Computed values

monoclinic HfO₂(010) film with Mo(110) top and bottom electrodes and 5.6 × 10¹⁴ cm⁻² of extra oxygen, Hf atom (bonded to 6 O at 2.04 to 2.23 Å; 2.1 Å from the defect's centre; 3.2 Å into the monoclinic HfO2(010) from the electrode's outer plane) at an O vacancy (4.4 Å into the monoclinic HfO2(010) from the electrode's outer plane) in a stack / r²SCAN ΔSCF (remark: atoms' shifts narrowly missed their lab check; one small model of the interface; the oxide's binding energies are probably too high) / Fermi-referenced Hf 4f binding energy of the solid minus the vacuum-referenced value for HfF₄ gas: -9.36 eV
monoclinic HfO2(001) between TiN(111) electrodes, Hf atom (bonded to 5 O at 2.05 to 2.22 Å; 2.1 Å from the defect's centre; 2.8 Å into the monoclinic HfO2(001) from the electrode's outer plane) at an O vacancy (4.5 Å into the monoclinic HfO2(001) from the electrode's outer plane) in a stack / PBEsol ΔSCF on r²SCAN geometries (remark: atoms' shifts narrowly missed their lab check; one small model of the interface; a final state screened by an electron from the metal, up to 1 eV under the poorly screened one; the oxide's binding energies are probably too high) / Fermi-referenced Hf 4f binding energy of the solid minus the vacuum-referenced value for HfF₄ gas: -8.99 eV